Simulation summary

rhombohedral MgHg₃SeTe₃ (#160), As on the Te site (AsTe) (next to 1 Hg and 3 Mg), 1 in 12 by LDA → calculated gap between filled and empty levels 0.000 eV
(112̄0)-oriented hexagonal YAlCO surface (#186), 3.4 Å film by N12-SX → electron affinity 1.51 eV
(100)-oriented orthorhombic Ca₆AgGa₅ surface (#65), 7.7 Å film by PBEsol (remark: doubtful: the cells may differ in a second way, such as a distortion that only some of them made, so their differences needn't come from the stated change) → work function 3.41 eV
Na4UO5 (I4/m), (001) surface, 9.2 Å film by TASK → electron affinity 1.38 eV
(112̄0)-oriented hexagonal SrPt₂Si surface (#180), 7.2 Å film by PBEsol → calculated band gap 0.00 eV
(110)-oriented tetragonal CaSn₂S₃ surface (#139), 5.7 Å film by r2SCAN+SOC → electron affinity 2.52 eV
monoclinic Fe₂SN₃ (#6) by PBEsol → Poisson's ratio (Hill average) 0.213, longitudinal speed of sound in a polycrystal 8.755 km/s, transverse speed of sound in a polycrystal 5.284 km/s, elastic Debye temperature 846.5 K
rhombohedral RbYTl₂I₆ (#146) by PET-MAD-S 1.6 (machine-learned potential) → shear modulus (Hill average) 2.12 GPa, Young's modulus (Hill average) 5.96 GPa, elastic constant C11 14.87 GPa, elastic constant C12 12.56 GPa, elastic constant C13 8.64 GPa, elastic constant C33 10.49 GPa
monoclinic MgZn₂S₂Se (#8), Ca on the Mg site (CaMg), 1 in 6 by r²SCAN → calculated widest gap near the Fermi level 2.677 eV, calculated gap between filled and empty levels 2.677 eV
tetragonal ZrTaNbN (#129) by PBEsol+DMFT → largest lasting moment of a d shell in the paramagnet 0.064 μB, largest instantaneous moment of a d shell 1.722 μB, mass enhancement of the quasiparticles 1.031
(010)-oriented orthorhombic Sc₆NiZn₅ surface (#65), 6.9 Å film by LDA → density of states within about 0.2 eV of the Fermi level 1.200 states/eV per atom
Ru2RhCoAl4 (R3m) by r²SCAN → density of states within about 0.4 eV of the Fermi level 0.447 states/eV per atom
tetragonal AgAu₃In₈ (#89) by PBEsol → density 10.33 g/cm³, mean distance to the nearest neighbour 2.900 Å, mean distance from Ag to its 10 nearest neighbours 2.917 Å, mean distance from Au to its 10 nearest neighbours 2.912 Å
trigonal TiSnPt₂S₈ (#156), neutral native Sn interstitial (Snᵢ), 36-atom cell by r²SCAN (remark: doubtful: the moment doesn't fit the electron count, so bands are partly filled on this k-mesh) → net spin moment of the cell 1.625 μB, largest spin moment on one atom 0.459 μB
monoclinic In₅GaAs₃Sb₃ (#8) by PBEsol → calculated gap between filled and empty levels 0.000 eV
rhombohedral BaTl₂Cr₂O₈ (#166), neutral O vacancy (VO) (2-fold site), 26-atom cell, from the pure elements by r2SCAN+rVV10 → defect formation energy 4.10 eV